Computed values

Calculations on a free pair of neutral calcium and strontium atoms (most stable electronic state found, E = 0 for the dissociated atoms) with scalar-relativistic PBE0 (remark: not checked against measurements) yield an E_int at R = 3.25 Å of 0.600 eV, an E_int at R = 3.5 Å of 0.207 eV, an E_int at R = 3.75 Å of -0.026 eV and an E_int at R = 4 Å of -0.142 eV. Calculations on Hf0.5Zr0.5O2 with the monoclinic P21/c structure, Sc acceptors on 12.5% of the cation sublattice, O-site vacancies (3.12%) providing charge compensation (Hf14Zr14Sc4O62 SQS supercell, one configuration, matched to the polar phase's (001) plane at -2% biaxial strain, own lowest-energy orientation) with r2SCAN (remark: not checked against measurements) yield a shortest edge length of the pseudo-cubic unit cell of 4.953 Å, an intermediate pseudocubic lattice parameter of 5.130 Å and a pseudocubic long-axis length of 5.386 Å. Calculations on a free-standing (100) film of 8 cation layers cut from tetragonal (P42/nmc) HfO2 (indexed on a 3.6 × 3.6 × 5.2 Å cell, with 4 H2O taken up on each face per 37 Å² cell) with LDA on r²SCAN+rVV10 geometries (remark: not checked against measurements; it may have no barrier to the lower form; only metastable) yield an E_form from bulk monoclinic P21/c and free molecular H2O at 0 K of -156.6 meV per cation. With r²SCAN-D4//PBE0-D3(BJ), we obtain for the gas-phase reaction AlH(N(CH3)2)2 → AlH2(N(CH3)2) + CH3NCH2 (remark: the same calculation in ωB97M-V missed its lab check on main-group barriers; the saddle lies below the separated products) an activation enthalpy at 298 K (one step) of 162.1 kJ mol⁻¹. With DD-r²SCAN, we obtain for interstitial Ti in beta-Si3N4 in P63/m (in its lowest form at each charge) (remark: the supercell may bias an open shell's anisotropy; not checked against measurements) a P_min (q = +1, EF at VBM), lowest principal value of the elastic dipole tensor Pij (P > 0 for expansion) of 3.5 eV, a middle eigenvalue of the elastic dipole tensor, charge state +1, EF at the valence band maximum (positive for lattice expansion) of 5.4 eV and a largest elastic dipole eigenvalue at charge +1, Fermi energy at the valence-band maximum (positive if the lattice expands) of 5.4 eV. With RPBE on r²SCAN geometries, we obtain for substitutional P on the Pt site at the (111) intrinsic stacking fault in Pt in Fm-3m (remark: not checked against measurements; a lower structure may be missing; may be too low, as whole planes slid) a segregation energy at the site closest to the fault plane (negative = bound) of -0.740 eV. Calculations on a 2-atom Cu cluster on α-cristobalite SiO2(101) with 4.9 Si-H per nm² (lowest form found, unreacted with the surface) with r²SCAN+rVV10 (remark: this method missed its lab check) yield an energy released per atom when isolated adatoms aggregate into the cluster (positive if exothermic) of 1.32 eV, an energy required to detach a single atom from the cluster onto the bare surface as an isolated adatom of 2.64 eV, a ΔE per atom relative to bulk metal of 2.46 eV and a cohesive energy per atom of the adsorbed cluster, including its bonding to the surface, vs. free atoms (positive = bound) of 1.67 eV. With r²SCAN+rVV10, we obtain for a slab model of the tetragonal ZrO2 (101) surface (P42/nmc, free-standing, 5 cation layers) (hkl in the 3.6 × 3.6 × 5.2 Å cell setting, NH-for-O substitution at 4 per 45 Å² on each face) (remark: not checked against measurements; sensitive to the arrangement of H; the k-mesh can miss a band edge) an electron affinity (EA) based on the bulk conduction band edge, averaged over the top and bottom surfaces of 1.38 eV. Calculations on the reaction Si-H* + SiMe3(NMe2) → Si-SiMe3* + HNMe2 (SiMe3(NMe2) = (dimethylamino)trimethylsilane) on dimerized Si(100)-(2×1) slab bearing one NH2 per dimer along one side of the row and one H per dimer along the other (A = 1.18 nm² per cell) with HSE06-D3(BJ)//r²SCAN+rVV10 (remark: r2SCAN+rVV10 missed its lab check on barriers; a higher saddle may lie on the way; the saddle covers only part of the step) yield a reaction barrier from the adsorbed state of 1.24 eV and a saddle-point energy relative to the isolated reactants of 0.63 eV. Calculations on Mo(CO)6 adsorbed on hydroxylated anatase TiO2(001), with 4.7 terminal OH per nm² (coverage 0.78 per nm², intact) with r²SCAN+rVV10 (remark: the real surface's reconstruction is left out) yield a shortest hydrogen bond donated by surface O-H groups, H···O distance of 2.15 Å and a maximum change in Mo–C bond length upon adsorption of 0.015 Å. With RPBE+D4, we obtain for interstitial F at the coincidence interface of C54 TiSi2(001) with two sheets of graphene (one solute atom per 0.59 nm², matched at 1:4 surface cells, rotated by 0.1°, graphene strained by -2.8% and -3.4%, with a the shortest axis and c the longest) (remark: the same calculation in r2SCAN missed its lab check; an idealized interface, with no sites tried inside the graphene) an effect of solute on work of separation, per solute atom, Rice-Wang (positive = cohesion-enhancing, negative = embrittling), TiSi2-side fracture surface carrying the solute of -1.06 eV. With r²SCAN+rVV10, we obtain for Cl-covered Pd(110) at a coverage of 4.7 Cl atoms/nm², starting from the clean surface (surface area of 0.86 nm² per cell) (remark: its electronic state is in doubt; r2SCAN+rVV10's magnetism here may be an artefact; this method missed its lab check on level shifts) a surface work function of 5.96 eV and a ΔWF vs. unmodified surface of 1.22 eV.